Computed values

According to DFT-r2SCAN, triclinic BaPdF5 (barium palladium fluoride) (space group P-1) has a static dielectric constant of 8.6. According to r2SCAN+U and HSE06, BaVOF4 (space group Fdd2) has a static dielectric constant of 13.2. At the DFT-r2SCAN level, monoclinic B2 Ba2 Cl1 Ho1 O6 (space group P21/m) shows a static dielectric constant of 11.1. At the r2SCAN and r2SCAN+rVV10 level, orthorhombic Cs3Na2SnP3 (cesium sodium tin phosphide) (space group Cmce) shows a static dielectric constant of 10.7. At the DFT-r2SCAN level, tetragonal SrBi2O4 (strontium bismuth oxide) (space group I41) shows a static dielectric constant of 18.7. At the DFT-r2SCAN level, monoclinic Bi4Ti3O12 (bismuth titanium oxide) (space group Cc) shows a static dielectric constant of 95.4. In experiments on Bi4Ti3O12 (phase not stated), the static permittivity is 112 (298 K, at 1 kHz). According to r2SCAN and r2SCAN+rVV10, orthorhombic Br1 Cl1 Pb1 (space group Pnma) has a static dielectric constant of 45.9. At the r2SCAN and r2SCAN+rVV10 level, Ca3BiP (space group Pnma) shows a static dielectric constant of 19.8. At the DFT-r2SCAN level, ilmenite-type MgSnO3 (space group R-3) shows a static dielectric constant of 9.9. Measurements on MgSnO3 (phase not stated) find a static permittivity of 33 (ceramic, 293 K, at 1 MHz). At the r2SCAN and r2SCAN+rVV10 level, monoclinic Ba2Cd2As3 (barium cadmium arsenide) (space group C2/m) shows a static dielectric constant of 19.7. At the DFT-r2SCAN level, monoclinic In2 O7 P2 (space group P21/c) shows a static dielectric constant of 15.3. At the DFT-r2SCAN level, ZnBeSe2 (space group Pna21) shows a static dielectric constant of 8.6. At the DFT-r2SCAN level, monoclinic N3 P1 Si1 (space group P21) shows a static dielectric constant of 7.6. According to DFT-r2SCAN, InGa7N8 (space group Cm) has a static dielectric constant of 10.4. At the r2SCAN+U and HSE06 level, triclinic Ge1 La1 Mn1 O5 (space group P-1) shows a static dielectric constant of 13.8. According to r2SCAN and r2SCAN+rVV10, tetragonal Bi1 O1 S2 Y1 (space group P4/nmm) has a static dielectric constant of 102.0.